Calculated properties

MACE-MPA-0 (machine-learned potential) predicts that ZnIr₃Mo₂ in #123 has a V/N of 15 Å3/atom.
r2SCAN gives PdCsO₆Br in #149 a V/N of 17 Å3/atom.
SevenNet-l3i5 (machine-learned potential) predicts that Ga₃Al₅Co₆ in #6 has a V/N of 13 Å3/atom.
PBEsol gives Fe₃B (triiron boride) in #121 (-2.4% isotropic strain within the (100) plane) a V/N of 9 Å3/atom.
r2SCAN gives Al₂W₃Ti₂Ta in #5 a V/N of 16 Å3/atom.
OFR2 gives Sn₂PdBa in #63 a V/N of 27 Å3/atom.
r2SCAN predicts that PtY₂ in #62 (+1% isotropic strain within the (100) plane) has a V/N of 25 Å3/atom.
rev-vdW-DF2 gives Ti₂ZrSe₆ in #12 (-2% isotropic strain within the (001) plane) a V/N of 23 Å3/atom.